Computed values

ScNaO2 (space group P6_3/mmc) was studied in r2SCAN, where its formation energy per atom equals -2.9 eV atom⁻¹.
Be2FeF7 (space group Cmmm) was studied in r2SCAN+U, where its formation energy per atom equals -3.1 eV atom⁻¹.
Fe2GeN3 (space group C222_1) was studied in r2SCAN, where its ρ equals 5.59 g/cm³ and its atomization energy per atom equals 4.71 eV atom⁻¹.
Within r2SCAN+U, MnNiMgO4 (space group P4_122) is found to have a formation energy per atom of -2.1 eV atom⁻¹.
Within r2SCAN, KPO2F2 (space group P-4) is found to have a net magnetization of 0.0 μ_B/atom.
Within r2SCAN+rVV10, AuTeCl (space group P2_1/c) is found to have a volume of 27 Å³ per atom.
Within r2SCAN, Al2Ba3Si4 (space group P-3m1) is found to have a ρ of 3.94 g/cm³, a decomposition energy (negative if stable) of 14 meV atom⁻¹, an atomization energy per atom of 4.00 eV atom⁻¹ and a N(EF) of 0.34 per eV per atom.
C2H5SCl (space group P21) was studied in r2SCAN+D4, where its formation energy per atom equals -0.2 eV atom⁻¹.